compound & space group & system & functional & remark & result \\
\hline
copper (Cu) & Fm-3m, No. 225 & in compression along [111], other stresses relaxed & r²SCAN & past the first instability in r2SCAN & true compressive stress at 14% compression 29.3 GPa; true compressive stress at 16% compression 30.0 GPa; true compressive stress at 18% compression 29.4 GPa; true compressive stress at 20% compression 27.1 GPa \\
gas-phase reaction WH6 + H2O → WH5(OH) + H2 & - & - & PBE0-D3(BJ) & - & magnitude of the imaginary vibrational frequency at the first-order saddle point 1194 cm-1; breaking O-H bond length in the transition state 1.268 angstrom; breaking W-H bond length in the transition state 1.806 angstrom; R(H-H) at the transition state, bond formation 1.046 angstrom; R$_{TS}$(W-O) for bond formation 2.081 angstrom \\